PBEsol gives the (041) surface of orthorhombic AlW₂B₂ [Cmmm, #65] a work function of 4.8 eV.
r2SCAN predicts that the (021) surface of orthorhombic AlGaInMnTi₄ [Pmmm, #47] has a work function of 4.4 eV.
r2SCAN predicts that the (010) surface of orthorhombic Al₃Fe₃Mn₂ [Immm, #71] has a work function of 4.2 eV.
r2SCAN predicts that the (10-11) surface of rhombohedral Ti₂C₃N₆ [R-3c, #167] has a work function of 4.4 eV.
r2SCAN gives the (110) surface of cubic RhCo₂ [Fd-3m, #227] a work function of 4.4 eV.
r2SCAN predicts that the (111) surface of tetragonal HgPt [P4/mmm, #123] has a work function of 4.5 eV.
r2SCAN predicts that the (311) surface of FeNi2 [Cmcm] has a work function of 4.7 eV.
r2SCAN+rVV10 predicts that the (010) surface of orthorhombic V₂Cs₂As₂S [Cmmm, #65] has a work function of 1.7 eV.